Calculated properties

r2SCAN+D3(BJ)-ATM gives Ag replacing Ge in GeHfO3 (space group R3m) (1-in-7 replacement) a total magnetic moment per cell of 1 μB and a maximum local spin moment of 0.054 μB.
DFT (LDA) gives S replacing I in NbSe2IBr (space group P-1) (1-in-6 replacement) a total magnetic moment per cell of 1 μB and a maximum local spin moment of 0.325 μB.
DFT (LDA) predicts that Sb replacing Zr in ferroelectric orthorhombic zirconium dioxide (1-in-16 replacement) has a total magnetic moment per cell of 1 μB and a maximum local spin moment of 0.449 μB.
r2SCAN+D3(BJ) predicts that Ag replacing Cd in orthorhombic cadmium stannate (1-in-8 replacement) has a total magnetic moment per cell of 1 μB and a maximum local spin moment of 0.424 μB.
DFT-PBEsol predicts that Ta replacing W (site 2 of 3) in W3Se2Te4 (space group P3m1) (1-in-12 replacement) (remark: doubtful) has a total magnetic moment per cell of 0.000 μB and a maximum local spin moment of 0.000 μB.
r2SCAN+D4 predicts that N substituting for O (site 2 of 8) in SiO2 (space group C2/m) (1 in 24) has a total magnetic moment per cell of 1 μB and a maximum local spin moment of 0.608 μB.
DFT-HSE06 predicts that a neutral missing O atom (4-fold site) in AmRbCO5 (space group P6_3/mmc) (supercell of 48 atoms) has a total magnetic moment per cell of 26 μB and a maximum local spin moment of 4.650 μB.
HLE16 predicts that a neutral Rb vacancy in CsRbK2OI2 (space group I4mm) (35-atom cell) has a total magnetic moment per cell of 0.999 μB and a maximum local spin moment of 0.470 μB.